DFT results

Q: What does DFT (r2SCAN) give for a Zn atom (bonded to 4 O and 1 H; to 4 O without the defect; 1.87 Å from the defect) at interstitial H (charge -1; as H on metal; nearest metals In at 1.8 Å, Zn at 1.9 Å, Zn at 2.1 Å, In at 2.9 Å and In at 2.9 Å) in amorphous In-Zn-O with In:Zn = 1:2 (remark: such values missed their lab check; a learned potential made the glass; usually not the lowest form at this charge)?
A: The C_Q(⁶⁷Zn) is 25.2 MHz and the ηQ is 0.41.